{"compound": "KNi2Se2", "space_group": "I4/mmm", "system": "neutral Ni-on-Se antisite, 25-atom cell", "method": "DFT (PBEsol)", "average outward movement of the atoms coordinating the defect site [angstrom]": -0.338, "maximum atomic displacement in the host lattice [angstrom]": 0.580}
{"compound": "(1 0 0) tetragonal ordered Si1.5Ge0.5C surface", "space_group": "I-4m2, #119", "system": "8.2 Å thick film", "method": "DFT (PBEsol)", "surface energy σ [J/m^2]": 1.31}
{"compound": "ZrVCoSi2", "space_group": "I-4m2", "method": "PW91", "DOS near EF (about ±0.4 eV) [states/eV per atom]": 0.813, "spin polarisation near the Fermi level [%]": 15.58, "highest spin moment of any atom [μ_B]": 0.893}
{"compound": "VSe2", "system": "Nb_V in a sheet, in-plane strain εxx = εyy = +1.5%, 8.33% Nb", "method": "DFT (PBEsol)", "remark": "not the ground state", "height difference Δz between the highest and lowest atoms [angstrom]": 3.179, "avg. dopant–NN distance (6 neighbors) [angstrom]": 2.557, "areal strain based on area per atom [%]": 0.000}